{"compound": "α-alumina", "space_group": "R-3c", "system": "platinum in an interstitial position, net spin 1 μB at charge +1 and 0 μB at charge 0", "method": "HISS", "remark": "such values missed their lab check", "vertical emission energy if radiative (electron capture at charge +1) [eV]": 2.58, "vertical photoionization energy (electron release from charge 0) [eV]": 6.79, "vertical emission energy if radiative (hole capture at charge 0) [eV]": 2.65, "vertical photoionization energy (hole release from charge +1) [eV]": 6.87}
{"compound": "HfZrO4", "space_group": "Pc", "system": "La on Zr's site next to a vacancy of O, on the O site with 1 Hf + 2 Zr neighbours at a mean 2.11 Å, net spin 1 μB at charge +2 and 0 μB at charge +1", "method": "DFT-HSE06", "remark": "such energies were too low in their lab check", "vertical emission energy if radiative (electron capture at charge +2) [eV]": 3.69}